DFT results

We ran r2SCAN+D3(BJ) on Mg3Zn3S5Se in P1 (remark: doubtful: it includes the strain energy of another functional's geometry) and found that its mixing energy relative to Zn6S5Se and Mg6S5Se in the R3 structure is 9.701 meV atom⁻¹.
When Mg2Zn4S5Se in P1 is calculated with DFT-HSE06, the mixing energy relative to Zn6S5Se and Mg6S5Se in the R3 structure is 3.543 meV atom⁻¹.